At the r2SCAN+rVV10 level, CaAuAg (#74) (on the lattice of CaRhAg) shows a calculated band gap Eg of 0.0 eV.
At the r2SCAN meta-GGA level, Ir₂In₂B (#71) (at 4.5 GPa) shows a calculated band gap Eg of 0.0 eV.